First-principles data

crystal & symmetry & theory & result \\
\hline
Tb4PdGa12 & Im-3m & r2SCAN meta-GGA & unscreened plasma energy of free electrons 3.67 eV; lowest plasmon 14.38 eV; plasmonic quality −ε1/ε2 at 633 nm 0.13; sunlight absorbed by an opaque piece 33 %; daylight through a 10 nm film 15 %; mean interband ε2 from 800 to 2500 nm 59 \\
C$_{13}$H$_{13}$N$_5$O$_6$ & P-1, triclinic & r2SCAN+rVV10 & electron mass (at 7° from [011]) 4.3 m_e; electron mass (at 18° from [101]) 28 m_e; electron mass (at 15° from [110]) 32 m_e \\